According to HSE06, HgZn4Se4Te (Imm2, orthorhombic) ((001)-plane biaxial strain: +2.4%) has a computed direct band gap of 1.329 eV.
According to HSE03, cubic perovskite CsCaF3 (Pm-3m) has a computed direct band gap of 8.944 eV.